Simulation summary

| formula | symmetry | system | functional | net spin moment of the cell [μB] | largest spin moment on one atom [μB] |
|---|---|---|---|---|---|
| CsCaI₃ | #167 | neutral vacant iodine site, 30-atom cell | PBEsol | 1 | 0.086 |
| KBPO4F | Cc | neutral P vacancy, 48-atom cell | r2SCAN+D4 | 1 | 0.639 |